Simulation summary

## rhombohedral Be2Mg2ON2 [R-3m]
HSE results
calculated band gap: 5.43 eV

## monoclinic Cu4BaO5 [C2/m]
r²SCAN results
calculated band gap: 0.25 eV

## monoclinic V2HfO5 [Cc]
r2SCAN+U results
average volume per atom: 10.8 Å^3/atom

## tetragonal Au2GeMoO6 [P-4]
r²SCAN results
average volume per atom: 14.0 Å^3/atom

## orthorhombic SnZnCs2 [Cmcm], temperature: 300, doping: 20
a constant relaxation time in r2SCAN with spin-orbit coupling results
Seebeck coefficient at 300 K and an electron concentration of 10²⁰ cm⁻³ in the constant relaxation time approximation: -164 μV K⁻¹
S (p-type, 10²⁰ cm⁻³, 300 K, constant τ): 231 μV K⁻¹

## tetragonal CoAsO4 [I4_1md]
r2SCAN+U results
crystallographic density Dx: 6.12 g/cm^3

## triclinic Cu4SO4Te [P1]
r2SCAN+rVV10 results
average volume per atom: 13.7 Å^3/atom

## orthorhombic TaAgSb2S6 [Pmc2_1]
r2SCAN+rVV10 results
net spin moment: 0.00 μB per atom

## orthorhombic Mn7SiO16 [Cmmm]
r2SCAN+U results
net spin moment: 0.12 μB per atom

## L21 AlZrCu2
r²SCAN results
crystallographic density Dx: 6.82 g/cm^3
energy relative to the most stable decomposition products: 8 meV/atom
cohesion energy: 4.66 eV per atom
electronic density of states at the Fermi level N(EF): 0.30 per eV per atom

## hexagonal Mo3VMgN6 [P-6c2]
GGA-PBEsol results
modulus of elasticity in shear: 172 GPa
Young's modulus (Y): 424 GPa

## triclinic NiKO2 [P-1]
r²SCAN results
net spin moment: 0.00 μB per atom